Simulation summary

* SmMn(SeO3)2Cl (P-1): r2SCAN+U and HSE06 static permittivity 9
* zinc-blende GeSi (F-43m): r²SCAN static permittivity 13